| crystal | case | theory | remark | initial-state Zn 1s core-level binding energy shift relative to the Zn average in the defect-free film [eV] | change in the atom's initial-state Zn 1s binding energy on introducing the defect [eV] |
|---|---|---|---|---|---|
| amorphous InGaZnO4 cooled from the melt at 270 K/ps | Zn atom (bonded to 4 O; to 5 O without the defect; 3.91 Å from the defect) at an O vacancy (charge 0; the missing O was bonded to 2 In and 1 Ga; nearest metals Ga at 1.6 Å, In at 1.7 Å, In at 2.5 Å, In at 3.5 Å and In at 3.5 Å) | DFT (r2SCAN) | not checked against measurements; a learned potential made the glass; with the core hole its sign may differ | 0.22 | -0.04 |